First-principles data

CsLi<sub>2</sub>P (No. 59) / r2SCAN / formation energy per atom -0.65 eV/atom
Cs<sub>2</sub>PbSn (No. 59) / r²SCAN+rVV10 / formation energy per atom -0.40 eV/atom
NH<sub>4</sub>PBr<sub>4</sub> (No. 2) / r²SCAN+D4 / formation energy per atom -0.49 eV/atom
Li3Mn4Ni4Ge4 (I-42m) / r2SCAN / formation energy per atom -0.34 eV/atom